With r2SCAN meta-GGA, we obtain for Sr2RhO5 (Pnma) a site magnetic moment (max.) of 1.15 μ_B, a spontaneous magnetization of 0.00 T and an energy by which FM order is favored over the best competing order of -15 meV per magnetic atom.